First-principles data

formula  symmetry  functional  remark  result
TiO$_{2}$(100) [P4$_{2}$/mnm]/cubic KBr(100) interface  -  r2SCAN+rVV10  -  ideal work of separation 0.361 J/m^2; shortest distance across the interface 2.64 angstrom; interface dipole (ID) 0.913 eV
tetragonal Sn(110)/tetragonal Zr$_{2}$Ni(211) interface, coincidence cell 3  -  r2SCAN+rVV10  -  ideal work of separation 3.15 J/m^2; shortest distance across the interface 2.54 angstrom; CPD 0.443 eV
Sc4ZrO  C2/m  r²SCAN  -  formation energy per atom -1.00 eV per atom
ferroelectric orthorhombic ZrO$_{2}$(100) covered by tetragonal BaMoO$_{4}$(101)  -  r2SCAN+rVV10 with HSE06 band edges  -  valence-band offset (BaMoO$_{4}$ minus ZrO$_{2}$) -0.189 eV; conduction-band offset (BaMoO$_{4}$ minus ZrO$_{2}$) -0.165 eV
rhombohedral LiPb(01$\bar{1}$2)/tetragonal Mo$_{5}$Si$_{3}$(110) interface  -  r2SCAN+rVV10  -  ideal work of separation 2.09 J/m^2; shortest distance across the interface 2.81 angstrom; CPD -0.849 eV
hexagonal BaAg$_{5}$(11$\bar{2}$1)/monoclinic HfSe$_{3}$(10$\bar{1}$) interface  -  r2SCAN+rVV10  this method failed a lab check: work of separation  ideal work of separation 1.23 J/m^2
half-Heusler TmNiSb(110) covered by cubic NaF(100), coincidence cell 2  -  r2SCAN+rVV10 with HSE06 band edges  4f levels left out  valence-band offset (NaF minus TmNiSb) -6.97 eV; conduction-band offset (NaF minus TmNiSb) 1.48 eV
Rb2PtCl6(111)/Sb2TeSe2(0001)  -  r2SCAN+rVV10  -  ideal work of separation 0.238 J/m^2; shortest distance across the interface 3.60 angstrom
I4/mmm TiAl3(112) on I41/a CaMoO4(001)  -  r2SCAN+rVV10  this method failed a lab check: work of separation  ideal work of separation 1.66 J/m^2
1L-PbO/1L-HfS$_{3}$  -  HSE06 with r2SCAN's spin-orbit shift  -  calculated E$_{g}$(HfS$_{3}$) 1.94 eV; calculated E$_{g}$(PbO) 3.56 eV
L-Mg$_{2}$NF(001) covered by stannite Cu$_{2}$CdGeTe$_{4}$(001)  -  r2SCAN+rVV10 with HSE06 band edges  -  valence-band offset (Cu$_{2}$CdGeTe$_{4}$ minus Mg$_{2}$NF) 1.34 eV; conduction-band offset (Cu$_{2}$CdGeTe$_{4}$ minus Mg$_{2}$NF) -1.81 eV
orthorhombic Bi$_{2}$TeO$_{6}$(010) covered by tetragonal BaMoO$_{4}$(001)  -  r2SCAN+rVV10 with HSE06 band edges  -  valence-band offset (BaMoO$_{4}$ minus Bi$_{2}$TeO$_{6}$) -0.952 eV; conduction-band offset (BaMoO$_{4}$ minus Bi$_{2}$TeO$_{6}$) 1.61 eV
face-centered cubic Ag(100)/sodalite-type Ca$_{4}$Al$_{6}$O$_{13}$(100) interface, coincidence cell 2  -  r2SCAN+rVV10  -  shortest distance across the interface 2.25 angstrom; interface dipole (ID) 2.10 eV
Im-3m Na(110) on Pm-3m TmTl(110)  -  r2SCAN+rVV10  -  ideal work of separation 0.882 J/m^2; shortest distance across the interface 3.17 angstrom; CPD -0.957 eV
P63/mmc WSe2(0001) on Fd-3m Ge(100), fit 2  -  r2SCAN+rVV10  -  ideal work of separation 0.371 J/m^2; shortest distance across the interface 3.02 angstrom; interface dipole (ID) -0.130 eV
Ag(001) on MgF2(110) (rutile structure)  -  r2SCAN+rVV10  this method failed a lab check: a work of adhesion's change between two substrates  ideal work of separation 0.520 J/m^2; interfacial work of adhesion (bounded above by 2γ of the metal) 0.517 J/m^2; contact angle θ 127 degrees